Calculated properties

crystal & space group & functional & electron effective mass m* [m_0] \\
\hline
AgH$_4$MoNS$_4$ & I$\bar{4}$, no. 82 & r²SCAN+rVV10 & 2.10 \\
C$_{12}$H$_{17}$N$_3$O$_2$ & P$\bar{1}$, no. 2 & r²SCAN+rVV10 & 3.70 \\
Ag(C$_6$H$_4$N$_2$)$_2$(NO$_3$) & C2, no. 5 & r²SCAN+rVV10 & 2.90 \\
cesium praseodymium holmium sulfide (Cs$_3$PrHo$_2$S$_6$) & C2/m, No. 12 & r²SCAN+rVV10 & 0.49 \\